Simulation summary

When Ba2PaO4 (Pbam) is calculated with r2SCAN, the ΔEf is -3.33 eV per atom. We ran r2SCAN+rVV10 on tetragonal Hg₂AgBSe₄ (I-42m) and found that its ΔEf is -0.17 eV per atom. We ran r2SCAN on orthorhombic GaZnMnTi (Pmmm) and found that its volume per atom is 14.8 Å^3/atom. We ran linear response in r2SCAN on D88 Zr₅Si₃ and found that its electron-phonon mass enhancement parameter λ at the r2SCAN level, after any spin-orbit coupling correction is 0.26. We ran r2SCAN+DMFT at 600 K with a fixed double counting, paramagnetic, from the conductivity under 0.5 eV on hexagonal Fe₃TbB₂ (P6/mmm) and found that its DMFT plasma energy from the partial conductivity sum rule with a cutoff of 0.5 eV is 4.45 eV. We ran r2SCAN, for the best-conducting or the mean polarisation on tetragonal Cu₄Nb₅Si₄ (I4/m) (remark: above a zero of ε1 at 0.46 eV that is too damped to count) and found that its first plasmon energy Ep (best-conducting or mean polarisation) is 19.61 eV. When CoGa2S4 (I-4) is calculated with HSE06, the calculated band gap is 3.10 eV. We ran r2SCAN on monoclinic BaTeSe₂ (Pm) and found that its net magnetic moment μ is 0.00 μB/atom. We ran r2SCAN+rVV10 on hexagonal aluminum antimonide(10-10) surface (P6₃/mmc) and found that its surface energy σ is 0.74 J/m2. We ran linear response in r2SCAN on tetragonal Au₂YSi₂ (I4/mmm) and found that its electron-phonon coupling constant λ (r2SCAN) is 0.39. When BaMg11Au (C2/m) is calculated with r2SCAN, the volumetric mass density is 3.18 g/cm3, the energy relative to competing phases is 31 meV/atom, the energy of cohesion is 2.02 eV per atom and the N(EF) is 0.45 per eV per atom. When chalcopyrite ZnSiAs2 (I-42d) is calculated with r2SCAN, the calculated minimum direct energy gap is 1.42 eV. As measured, ZnSiAs2 (I-42d) has a smallest direct gap of 2.12 eV (chalcopyrite, 300 K, A transition, pseudodirect material). When cryolite-type CuNa₃F₆ (P2₁/c) is calculated with r2SCAN+U, the incompressibility is 55 GPa. When SrIn3Ga (I4mm) is calculated with r2SCAN, the ΔEf is -0.42 eV per atom. When Ti3C2N (Immm) is calculated with r2SCAN, the ρ(300 K) for 8 nm × 8 nm wire (r2SCAN, SOC-corrected where applicable) is 18.8 micro-ohm cm, the τ_Drude (300 K, r2SCAN, SOC-corrected where applicable) is 12.7 fs, the electrical resistivity due to phonon scattering at 77 K in the Ziman approximation, using r2SCAN with any correction for spin-orbit interaction is 0.57 micro-ohm cm, the plasma frequency (r2SCAN, with any SOC correction) is 5.40 eV, the relative increase in electron-phonon resistivity with temperature at 300 K in r²SCAN (spin-orbit correction included, if any) is 0.518 % per K and the r2SCAN electrical resistivity anisotropy ratio (max/min, including any SOC correction) is 1.17. When tetragonal SnMgCu₂Te₄ (I-4) is calculated with r2SCAN+rVV10, the calculated minimum direct energy gap is 0.27 eV. When tetragonal OsNb₈(301) surface (I4/mmm) is calculated with r2SCAN, the workfunction is 4.48 eV. We ran r2SCAN on MnMgO₃ ilmenite and found that its calculated band gap is 2.77 eV. When cubic palladium diantimonide (Pa-3) is calculated with r2SCAN, the net magnetic moment μ is 0.00 μB/atom. When the (001) surface of Ra2Sn (Pnma) is calculated with r2SCAN, the workfunction is 2.29 eV. When L12 Ni₃Ge is calculated with PBEsol, from the Fermi surface, the average plasma frequency ωp is 1.78 eV. When cubic perovskite STO (gap: own) is calculated with r2SCAN with the gap of VASP's r2SCAN, with independent particles, the largest principal refractive index in the long-wavelength limit is 2.37 and the single-oscillator energy E0 is 5.6 eV. We ran r2SCAN on Hf2O (Pnnm) and found that its volumetric mass density is 13.62 g/cm3, its energy relative to competing phases is 41 meV/atom, its energy of cohesion is 7.14 eV per atom and its N(EF) is 0.25 per eV per atom. We ran G₀W₀@r2SCAN on cubic OsSc₂Li (Fm-3m) and found that its G0W0 electron lifetime at 2 eV is 7.6 fs, its electron IMFP at 2 eV (G0W0) is 1.9 nm, its electron IMFP at 5 eV (G0W0) is 0.4 nm, its hot-hole lifetime at 2 eV (G0W0) is 4.2 fs and its hole λ_inel (2 eV, G₀W₀) is 0.9 nm. We ran r2SCAN on tetragonal GaZn₂AgS₄ (I-4) and found that its calculated band gap is 1.74 eV. We ran BSE on r2SCAN on orthorhombic silver(I) tetrafluoroborate (Pnma) and found that its linear dichroism in F K-edge XAS is 2.07 Mb and its BSE core-exciton binding energy of the first F K-edge peak is 0.7 eV. When cation-ordered orthorhombic zinc titanium nitride is calculated with HSE06+D3, the ΔEf is -0.99 eV per atom. We ran r2SCAN on cubic CdHg₃Te₄ (P-43m) and found that its incompressibility is 40 GPa. When orthorhombic SnIn₂ZnO₆ (Ibca) is calculated with r2SCANh, the volume per atom is 12.3 Å^3/atom. We ran Ziman's formula (on r2SCAN's electron-phonon coupling, with PBEsol's spin-orbit correction) on cubic SnPdMgLi (F-43m) and found that its relative increase in electron-phonon resistivity with temperature at 300 K in r²SCAN (spin-orbit correction included, if any) is 0.362 % per K. We ran PBEsol with the coupling to phonons on NaHg7 (Fm-3m) (remark: relaxed again to a volume 9% smaller than its try's) and found that its linear specific heat coefficient is 10.83 mJ/(mol K²). We ran r2SCAN on CdSnO3 (Pnma) and found that its r2SCAN Boltzmann-transport lattice thermal conductivity κl along the best-conducting direction at 300 K is 4.40 W/(m K).